DFT results

Task: estimate the HSE06 hybrid DFT result for an O vacancy in a stack of amorphous HfO2 sandwiched between TiN(001) electrodes (amorphous HfO2 region, 7.0 Å away from the last atomic plane of the electrode at interface 1, bonded to 3×Hf, 8.6×10¹³ cm⁻²) (remark: one site in one model; includes a wider rearrangement of the stack; not checked against measurements).
Answer: formation energy at the electrode's Fermi level (against O2 molecules) 6.50 eV, scavenging energy to move this site's O into the electrode (negative if favourable) (between the electrode's inner atoms) 8.17 eV, scavenging energy to move this site's O into the electrode (negative if favourable) (in a vacancy of N that the electrode already has) 2.48 eV and energy to move this site's O to the nearer interface (negative if favourable) 2.51 eV